Calculated properties

Task: estimate the PBEsol ΔSCF on r2SCAN+rVV10 geometries result for a Cl atom (in CH3AlCl; bonded to Al, and to Hf of the surface; accepting an H bond from O) of the adsorbed product of the step O-H* + AlMe2Cl → O-AlMeCl* + CH4 on hydroxylated monoclinic HfO₂ (001) facet with 7.6 μ-OH groups per nm² (coverage 0.95 × 10¹⁴ cm⁻²) (remark: not checked against measurements; the product may have lower forms).
Answer: core-level Cl 2p3/2 binding-energy shift relative to Cl bonded to Al in gaseous AlMe2Cl -1.71 eV

Task: estimate the LAK on r2SCAN geometries result for an O atom (bonded to 1 In and 3 Ga at 1.83 to 2.62 Å) in amorphous In-Ga oxide (In:Ga = 1:5) (defect-free, quenched sample 5) (remark: such values missed their lab check; a learned potential made the glass).
Answer: ¹⁷O quadrupole coupling constant (C_Q) 3.86 MHz

Task: estimate the DFT-LDA result for a bilayer of boron phosphide on MoSSe (S-Mo-Se from the bottom) sliding from AbA Bc to AbA Ca stacking (stacking order: bottom → top, anions: uppercase, in-plane lattices: strained to match) (remark: not checked against measurements; the LDA lacks long-range dispersion).
Answer: interlayer binding energy (in AbA Bc stacking) 14.04 meV/Å²

Q: What does r2SCAN+rVV10 + harmonic transition-state theory on rescaled rev-vdW-DF2 geometries and vibrations give for outward diffusion of N at the Ru(10-10) surface (the most weakly bound atom of an adsorbed layer of 4.3 N atoms/nm² (3 per cell), with the others left on the surface, from its most stable site 2.15 to 4.3 Å deep to that up to 2.15 Å deep) (remark: not checked against measurements)?
A: The common logarithm of the first-order rate constant (s⁻¹) at 200 °C is -1.8, the common logarithm of the first-order rate constant (s⁻¹) at 300 °C is 0.8 and the common logarithm of the first-order rate constant (s⁻¹) at 400 °C is 2.6.

Q: What does r2SCAN meta-GGA give for Zn on Cu's site next to Zn on Cu's site in Cu2O in Pn-3m (in its lowest form at each charge) (remark: the pair may not be bound; not checked against measurements)?
A: The P_min (q = +2, E_F at VBM), lowest principal value of the elastic dipole tensor P_ij (P > 0 for expansion) is 0.8 eV, the second-largest principal value of the elastic dipole tensor P_ij at q = +2 with the Fermi level at the valence band edge (positive sign for expansion) is 1.8 eV and the P_max(q = +2, E_F = E_VBM), largest eigenvalue of the elastic dipole tensor (positive = expansion) is 2.0 eV.

Task: estimate the harmonic transition-state theory on rev-vdW-DF2 result for the reaction Ti(CH3CH(CH3)O)3(CH3C(CH3)O)* → Ti(CH3CH(CH3)O)3* + CH3C(CH3)O* on Si/Ti-terminated Ti5Si3(0001) (remark: this method missed its lab check on barriers; the program warned about an electronic state).
Answer: log10 of the forward rate constant in s⁻¹ at 200 °C 11.4, log10 of the forward rate constant in s⁻¹ at 300 °C 11.8, log10 of the forward rate constant in s⁻¹ at 400 °C 12.1 and log10 of the reverse rate constant in s⁻¹ at 300 °C, per site at unit coverages -4.7

Q: What does HSE06 ΔSCF on r2SCAN geometries give for antisite Te on the Cd sublattice in sphalerite-type CdTe (charge 0, atom: Te with 3 Te at 2.94 Å, part of the defect) (remark: such values missed their lab check, which had only other elements)?
A: The ΔE_B(Te 3d) relative to the perfect crystal is 0.76 eV.

Q: What does r2SCAN+rVV10 give for the etch step (*Ge)2GeF2 + H(g) → (*Ge)GeHF2 + *Ge• (H• breaking the Ge-Ge back bond; once the site has reacted with 1 F2) on Ge(111), with one F on each top Ge atom (1.25 nm² cell) (remark: an adsorbed atom starts beneath the surface)?
A: The r(Ge–H) (newly formed bond, product) is 1.52 angstrom.

Q: What does HSE06 ΔSCF on r2SCAN geometries give for an O atom (of a hydroxyl; neighbours Zn at 2.03 Å (which has 4 O), Zn at 2.04 Å (4 O), Zn at 2.14 Å (4 O); H at 0.985 Å; 0.98 Å from the defect) at interstitial H (charge -1; as a hydroxyl; nearest metals Zn at 2.5 Å, Zn at 2.5 Å, Zn at 2.5 Å, Zn at 2.8 Å and Ga at 3.2 Å) in amorphous In-Ga-Zn oxide (In:Ga:Zn = 1:1:4) (remark: a learned potential made the glass; it may ionize in a larger cell; metals trap two of the electrons, and in HSE06 such forms are almost never as stable as charge +1; without the cell's charged background, about 0.2 eV higher per unit of positive charge)?
A: The O 1s binding energy relative to the average for oxygen in the defect-free film is 1.64 eV.

Q: What does r2SCAN meta-GGA give for an O vacancy holding one H in amorphous In-W-Zn oxide (In:W:Zn = 3:1:2) (mean over sites) (remark: a learned potential made the glass; not checked against measurements; leaves out levels buried in the valence band, so may be too shallow)?
A: The E_d − E_C (filled KS defect level), q = -1 is -0.93 eV.

Task: estimate the r2SCAN+rVV10 result for Ca-doped zinc-blende ZnO (41.7% of cations replaced) (unstressed, disorder represented by a single Zn₂₈Ca₂₀O₄₈ quasirandom cell).
Answer: mean Bader charge on Zn atoms 1.25 e, mean Bader charge on Ca atoms 1.52 e and mean Bader charge on O atoms -1.36 e

Q: What does binary-encounter-Bethe (BEB) theory on G0W0 levels//ωB97X-D3(BJ) give for gaseous HfOI2 (name: diiodooxohafnium) (remark: not checked against measurements)?
A: The 12 eV total electron ionisation (EI) cross-section is 1.27 Å², the 15 eV total electron ionisation (EI) cross-section is 4.47 Å², the 20 eV total electron ionisation (EI) cross-section is 8.56 Å², the 30 eV total electron ionisation (EI) cross-section is 13.3 Å², the 50 eV total electron ionisation (EI) cross-section is 16.2 Å² and the 70 eV total electron ionisation (EI) cross-section is 16.3 Å².

Q: What does r2SCAN molecular dynamics give for one impact of a neutral 75 eV Ar atom on fluorine-terminated silicon (100) in the 2×1 reconstruction (one F at each end of every dimer) (perpendicular impact 0.1 Å from the middle of the biggest gap between the top atoms, trajectory 1.89 Å from Si 1.2 Å under the top and 0.15 Å from Si 2.5 Å under the top, substrate T = 0 K) (remark: not checked against measurements; the slab is thin for this impact; one trajectory, not a mean)?
A: The kinetic energy of the Si ejected from the back is 45.32 eV and the exit angle of the Si ejected from the back (from the normal) is 8 degrees.

Q: What does HSE06 on r2SCAN geometries give for Ti_i in amorphous Si₂N₂O (defect charge +3, E_F at mid-gap, mean over cells (lowest-energy site in each)) (remark: not checked against measurements; a learned potential made the glass; the guest binds to a flaw of the glass in some cells)?
A: The solution energy referenced to the isolated Ti atom is -2.15 eV.

Task: estimate the rev-vdW-DF2//r2SCAN+rVV10 result for the reaction AsH2C(CH3)3(g) + Cl* → AsHC(CH3)3* + HCl(g) (exchange with a surface group; the molecule's H atom bonds to the surface group's Cl atom, and the rest of the molecule stays on the surface) at a surface Ga atom on otherwise clean GaSb(110) (a neighbouring Sb bears H, 1.58 nm² cell) (remark: not checked against measurements).
Answer: forward reaction barrier from the adsorbed state 1.06 eV, apparent barrier referenced to separated reactants 0.09 eV, ΔE‡_rev (adsorbed products) 0.12 eV and maximum uphill energy along the full pathway through desorption, from any state to any later one 1.38 eV

Task: estimate the PBE0-D3(BJ)//ωB97X-D3(BJ) result for gaseous WH2(CH3C(O)O)Cp.
Answer: singlet–triplet gap (E_T − E_S) 22.6 kJ mol⁻¹

Q: What does ωB97M-V//PBE0-D3(BJ) give for the gas-phase reaction Fe(CO)4(thf) → Fe(CO)3(thf) + CO (thf: tetrahydrofuran) (remark: this method missed its lab check; unsure, as CCSD(T) disagrees; a ground state's spin is unsure)?
A: The Gibbs free energy of reaction at 298 K and 1 bar is 32 kJ mol⁻¹, the Gibbs free energy of reaction at 500 K and 1 bar is -7 kJ mol⁻¹ and the Gibbs free energy of reaction at 700 K and 1 bar is -46 kJ mol⁻¹.

Q: What does r2SCAN+rVV10 give for a gain peak (mostly the antisymmetric deformation of CH3 bonded to Si) in the infrared difference spectrum (after less before, reacting groups only, field normal to the surface, 20 cm-1 line width) of the step O-H* + O-SiMe2(NMe2)* → (O)2SiMe2* + HNMe2 (earlier: SiMe2(NMe2)2 binds at O-H and loses NMe2 as HNMe2) on hydroxylated α-Al2O3(0001), with 15.3 bridging OH per nm² (1.4 nm² cell) (remark: such values missed their lab check in r2SCAN+rVV10; the product may have lower forms)?
A: The harmonic wavenumber is 1438 cm^-1.

Q: What does LAK on r2SCAN geometries give for an O atom (bonded to 2 Ga and 2 Zn; 2.85 Å from the defect) at interstitial H (charge -1; as a hydroxyl; nearest metals Zn at 2.3 Å, Zn at 2.5 Å, Zn at 2.6 Å, Zn at 2.6 Å and Ga at 2.8 Å) in amorphous Ga-Zn oxide (Ga:Zn = 1:1) (remark: such values missed their lab check; a learned potential made the glass; metals trap two of the electrons)?
A: The ¹⁷O quadrupole coupling constant (C_Q) is 3.13 MHz.

Q: What does TASK on r2SCAN geometries give for fluorine-doped α-Ga₂O₃ (R-3c), 2.08% O-site substitution, 1.3×10²¹ cm⁻³ (regularly spaced neutral dopants, constrained to the pristine r2SCAN cell, no SO coupling) (remark: the same calculation in HSE06 missed its lab check)?
A: The Drude effective mass of the dopant-free host with as many conduction electrons, modelled with rigid bands is 0.447 m₀ and the unscreened plasmon energy of the undoped host at matched electron density in the rigid-band approximation (RBA) is 2.00 eV.

Task: estimate the BEEF-vdW on rev-vdW-DF2 geometries result for an ordered monolayer of the phosphonic acid C6H6F9O3P (R-PO(OH)2 → RPO3H* + H*, R = 1H,1H,2H,2H-perfluorohexyl, H* on a surface anion) on bare AlN(10-10) (remark: not checked against measurements; a small difference, which magnifies errors; at one density or more, protons moved, so the layer isn't quite the equation's product).
Answer: energy change per molecule added on taking the packing density from 2.16 to 2.59 per nm² (negative if energy is released) -5.8 eV and energy change per molecule added on taking the packing density from 2.59 to 3.24 per nm² (negative if energy is released) -7.8 eV

Task: estimate the r2SCAN meta-GGA result for a Ga atom (bonded to 4 O; 3.43 Å from the defect) at interstitial H (charge +1; as a hydroxyl; nearest metals Zn at 2.3 Å, Zn at 2.5 Å, Zn at 2.8 Å, Ga at 3.1 Å and Zn at 3.1 Å) in amorphous In-Ga-Zn-O (In:Ga:Zn = 3:1:2) (remark: not checked against measurements; a learned potential made the glass; without the cell's charged background, about 0.2 eV higher per unit of positive charge; with the core hole its sign may differ).
Answer: ΔE_B(Ga 1s, initial state) with respect to the pristine-film Ga average -0.25 eV and Ga 1s binding energy shift without final-state effects, relative to the same atom in the absence of the defect -0.06 eV

Q: What does r2SCAN on HSE06 geometries give for In on the Zr site in monoclinic ZrO₂ in P2₁/c, no. 14 (charge 0, spin 1/2, about C1 symmetry, nucleus: Zr with 7 O at 2.06 to 2.28 Å, 2.13 Å from the atom with the most spin) (remark: a lower, rearranged state exists; the isotropic part is numerically unsure by about 3 MHz; the isotropic part lacks core polarization; in a test radical the isotropic part was over 25% off the all-electron value)?
A: The ⁹¹Zr isotropic hyperfine coupling constant is 8.74 MHz.

Task: estimate the rev-vdW-DF2 result for Ni(CH₂CHCH₂)₂/NiSi₂(111) (Si termination, N(CH₃)₂ precoverage 2.6 nm⁻²) (periodic surface cell of 1.15 square nanometres).
Answer: shortest Ni-Si distance (adsorbate Ni, surface Si) 2.36 angstrom, minimum Ni-Ni bond length between adsorbate and surface 2.54 angstrom, shortest C-Si distance (adsorbate C, surface Si) 1.93 angstrom, longest Ni-C bond length in the adsorbate 2.22 angstrom and longest C-C bond length in the adsorbate 1.49 angstrom

Task: estimate the ωB97X-D3(BJ) result for the exchange reaction PtF₆(g) + BCl₃(g) → PtClF₅(g) + BCl₂F(g).
Answer: reacting Pt-F bond length in reactant 1 1.82 angstrom, Mayer bond order (MBO) of the reactive Pt–F bond in the first reactant 0.93, Hirshfeld charge q_Pt in reactant 1 1.05 e, d(B–Cl) of the reacting bond in the second reactant 1.74 angstrom, Mayer bond index for the B-Cl bond that reacts in the second reactant 1.33 and Hirshfeld charge of the boron atom in the second reactant 0.16 e

Task: estimate the RPBE//rev-vdW-DF2 result for the reaction MoO2(acac)2* + H* → MoO2(acac)* + Hacac* on Mo(321) (Hacac: acetylacetone (enol), acac: acetylacetonate) (remark: this method puts whole depositions too far uphill).
Answer: reaction energy relative to isolated adsorbed species, without coadsorbate interactions -0.47 eV

Q: What does r2SCAN meta-GGA give for an In atom (bonded to 6 O; 3.84 Å from the defect) at an O vacancy with one H 2.2 Å away (charge -1; as H on metal; the missing O was bonded to 2 In and 1 Zn; the metals nearest to the vacant site are Zn at 1.7 Å, In at 1.7 Å, In at 1.9 Å, Zn at 3.1 Å and Zn at 3.5 Å) in amorphous In-Zn-O with In:Zn = 1:1 (remark: not checked against measurements; a learned potential made the glass; it may ionize in a larger cell; metals trap two of the electrons, and in HSE06 such forms are almost never as stable as charge +1; without the cell's charged background, about 0.2 eV higher per unit of positive charge; with the core hole its sign may differ)?
A: The ΔE_B(In 1s, initial state) with respect to the pristine-film In average is -0.30 eV and the In 1s binding energy shift without final-state effects, relative to the same atom in the absence of the defect is -0.10 eV.

Task: estimate the HSE06 hybrid DFT result for a gallium vacancy near the interface of Al₂O₃ with the (110) surface of In₀.₅Ga₀.₅As (9.1 Å into the In0.5Ga0.5As from interface 2, the lower (110) face of In0.5Ga0.5As against Al2O3, at a site bonded to 4 As, Fermi level at the VBM of In0.5Ga0.5As, against α-Ga) (remark: one site in one model; the defect moves or rebonds away from this site; a hybrid's energy for a metal is a doubtful reference; not checked against measurements).
Answer: defect formation energy in charge state +3 3.07 eV, defect formation energy in charge state +2 3.18 eV, defect formation energy in charge state +1 2.70 eV and defect formation energy in charge state 0 3.52 eV

Q: What does optB88-vdW//rev-vdW-DF2 give for the splitting of CHCN* into CH* and CN* on the (010) face of NiSi terminated by nickel and silicon (b the shortest axis, c the longest) (remark: the same calculation in rev-vdW-DF2 missed its lab check)?
A: The activation energy from the adsorbed reactant is 1.04 eV.

Q: What does PBE0-D3(BJ)/SMD//B3LYP-D4 give for the aqueous cleavage of the Si-N bond of SiCl(OH)2-NHSiH3 (a cluster model of nitride with leftover Cl) by HF with H3PO4 (3 further explicit waters, etchant at 1 mol/L, its parts already together, associative path) (remark: this method missed its lab check)?
A: The Gibbs free energy of the reactant complex relative to the separated reactants at 25 °C is 8.7 kJ mol⁻¹, the Gibbs free energy of the first intermediate (adduct) relative to the separated reactants at 25 °C is 43.5 kJ mol⁻¹, the ΔG(IM2) relative to isolated reactants (adduct, T = 25 °C) is 14.3 kJ mol⁻¹, the Gibbs free energy of the third transition state (Si–F bond formation with 2 H transfers) relative to the separated reactants at 25 °C is 50.5 kJ mol⁻¹, the Gibbs free energy change for forming the third intermediate (adduct) from the isolated reactants at 25 °C is -11.4 kJ mol⁻¹ and the ΔG_TS4 relative to the sum of the isolated reactants (Si-O scission, T = 25 °C) is 32.9 kJ mol⁻¹.

Q: What does HSE06 at r2SCAN's lattice give for Si on the Al site adjacent to Te on the As site in zincblende AlAs (C3v-symmetric defect, net charge 0)?
A: The average Si–As bond length (3 bonds of the defect Si, 64-site supercell, single k-point) is 2.405 angstrom.

Q: What does HSE06 hybrid DFT give for interstitial F in InAl3P4 in P-43m (an ordered alloy, with the pure elements as reservoirs) (remark: a lower state may be missing; not checked against measurements)?
A: The midgap formation energy is -2.51 eV, the energetically most favorable charge state, Fermi level halfway between VBM and CBM is -1 e, the defect formation energy ΔH_D,q (q = +1, E_F = E_V) is -2.44 eV and the defect formation energy ΔH_D,q (q = -1, E_F = E_V) is -1.31 eV.